First-principles data

According to r²SCAN, a Ga atom (bonded to 4 O at 1.80 to 1.92 Å) in a-InGaZnO4 model prepared by cooling at 3 K/ps (sample 7, generated by quenching, no defect introduced) (remark: such values missed their lab check; a learned potential made the glass) has a ⁷¹Ga quadrupole coupling C_Q (eQV_zz/h) of 20.3 MHz and an asymmetry η_Q of the quadrupole coupling tensor of 0.56.